At the PBE0-D3(BJ) level, gaseous Fe(dmamp)3 (dmamp: 1-dimethylamino-2-methyl-2-propoxo) shows a shortest Fe-O distance, centre to ligand of 1.828 Å, a largest Fe-O separation between central Fe and a ligand O of 1.885 Å, a shortest Fe-N distance, centre to ligand of 2.210 Å, a largest Fe-N separation between central Fe and a ligand N of 4.315 Å, an IAO atomic charge at the Fe centre of 1.70 e and a net atomic charge of the central iron atom by Bader partitioning of 1.80 e.